{"formula": "calcite-type ScBO3", "sg": "R-3c, no. 167", "case": "Sc_i", "xc": "HSE06", "(3+/2+) thermodynamic transition level above the valence band edge [eV]": 4.44, "(3+/2+) thermodynamic transition level below the conduction band edge [eV]": 1.85}
{"formula": "hexagonal BN", "case": "H_i–N_B center", "xc": "r2SCAN", "(+/0) thermodynamic transition level above the valence band edge [eV]": 1.76}
{"formula": "O6 Sc1 Y3", "sg": "R-3, no. 148", "case": "Y_i", "xc": "r2SCAN with HSE06 band edges", "number of singly occupied orbitals in the +3 charge state": 0.00, "number of singly occupied orbitals in the +2 charge state": 1, "number of singly occupied orbitals in the +1 charge state": 0.00, "number of singly occupied orbitals in the 0 charge state": 1, "number of singly occupied orbitals in the -1 charge state": 2, "number of singly occupied orbitals in the -2 charge state": 1}
{"formula": "B1 Bi1 O3", "sg": "P2_1/c, no. 14", "case": "Si_B, in the growth environment that most promotes this defect", "xc": "r2SCAN with HSE06 band edges", "defect formation energy at the valence band maximum (q = +1) [eV]": -0.71, "defect formation energy at the valence band maximum (q = 0) [eV]": 2.55, "defect formation energy at the valence band maximum (q = -1) [eV]": 6.04}